Computed values

[hybrid DFT (HSE06)] Sn2Si5 in C2/m, monoclinic, (001) facet, H-terminated 9.2 Å slab: calculated VBM–CBM gap = 1.2 eV
[MACE-MPA-0 (machine-learned potential)] GdNi4Si in Cmmm, orthorhombic: Hill-averaged shear modulus G_H = 69.30 GPa, Hill-averaged Young's modulus = 180.8 GPa, ν (Hill average) = 0.304, isotropic aggregate V_P = 5.414 km/s, transverse acoustic velocity v_T in polycrystalline form = 2.870 km/s, elastic Debye temperature θ_D = 397.9 K